Computed values

* LiV2F6 (No. 149): r²SCAN+U formation energy -3.15 eV per atom